Computed values

* pristine Ir(111), surface Ir atom (bonded to 9 Ir, and to Cl of the adsorbate; level with the adsorbate-free surface's top heavy atom; one of 3 alike) beside the adsorbed product of the step TiCl4 → TiCl3* + Cl*, coverage 0.98 per nm²: r²SCAN ΔSCF on r²SCAN+rVV10 geometries (remark: its lab check passed, but had no case like this; the product may have lower forms) Ir 4f7/2 BE (vs. EF, one-point calibration to experiment) 60.43 eV, ΔBE(Ir 4f7/2) vs. the substrate peak -0.38 eV, initial-state contribution to the substrate-referenced iridium 4f7/2 binding-energy shift -0.37 eV, final-state component of the Ir 4f7/2 CLS (referenced to the substrate line) -0.01 eV